DFT results

When Hg₂Mg₂BeSe₃Te₂ (Cm) is calculated with PBEsol, the electron effective mass m* is 0.09 mₑ.